First-principles data

- SiO₂(101) (α-cristobalite) with a surface hydroxyl density of 4.9 nm⁻² in the form of single silanols, etch step (*O)3Si(OH) + HF(g) → (*O)3SiF + H2O(g) (HF replacing OH), cell area 1.63 nm²: r2SCAN+rVV10 Bader charge of the reacting Si atom at the transition state 3.37 e, Bader charge of the reacting O atom at the transition state -1.43 e, Bader charge of the reacting F atom at the transition state -0.80 e, Bader charge of the reacting H atom at the transition state 0.69 e